compound, space group, functional, average volume per atom [Å³ per atom]
CaCu2Al, "R-3m, no. 166", PBEsol+D3(BJ), 17.9